Computed values

Task: estimate the optB88-vdW result for C14N2H6SeS (No. 1) (remark: doubtful: it includes the strain energy of another functional's geometry).
Answer: formation energy 0.05 eV per atom

Task: estimate the r2SCAN+D3(BJ) result for an atomically thin sheet of Ni2AsSe2 (No. 194) (1L).
Answer: formation energy -0.27 eV per atom

Q: What does DFT-HSE06 give for Sc2SSe2 (Immm)?
A: The formation energy is -2.00 eV per atom.

Q: What does HSE06+D3(BJ) give for Ti2AsPSe8 (C2/m) (remark: doubtful: it includes the strain energy of another functional's geometry)?
A: The formation energy is -0.59 eV per atom.

Task: estimate the DFT-HSE06 result for intermetallic La3Pd (No. 63) (remark: doubtful: it includes the strain energy of another functional's geometry).
Answer: formation energy -0.47 eV per atom

Q: What does OFR2 give for intermetallic CaNbIr2Al (No. 119) (remark: doubtful: it includes the strain energy of another functional's geometry)?
A: The formation energy is -0.66 eV per atom.

Q: What does DFT-PBEsol give for MgZn3Se3Te (No. 160)?
A: The formation energy is -0.71 eV per atom.

Task: estimate the DFT-PBEsol result for intermetallic WMo2Cr (No. 216).
Answer: formation energy 0.05 eV per atom

Q: What does DFT-PBEsol give for In8Ga (I4/mmm)?
A: The formation energy is 0.01 eV per atom.

Q: What does MACE-MPA-0 (machine-learned potential) give for In6AlP5Sb2 (R3m)?
A: The formation energy is -0.17 eV per atom.

Task: estimate the r2SCAN-L result for Fe2Al3Si (Fd-3m).
Answer: formation energy -0.33 eV per atom

Q: What does DFT-HSE06 give for intermetallic CuZn2Al (No. 59) (remark: doubtful: it includes the strain energy of another functional's geometry)?
A: The formation energy is -0.05 eV per atom.